## Au2Ni2AsP (P4mm)
r2SCAN results
(ρλ)_c: 10.61 10⁻¹⁶ Ω m²

## SrAgZn (P4/nmm, tetragonal), in the SrPtZn lattice
r2SCAN results
(ρλ)_c: 29.68 10⁻¹⁶ Ω m²

## Hf₂ZrCN₂ (I4/mmm, tetragonal)
r2SCAN results
(ρλ)_c: 21.83 10⁻¹⁶ Ω m²

## Hf₂CoPdGe₂ (P3m1, trigonal)
r2SCAN results
remark: doubtful: two programs disagree under PBEsol
(ρλ)_c: 66.20 10⁻¹⁶ Ω m²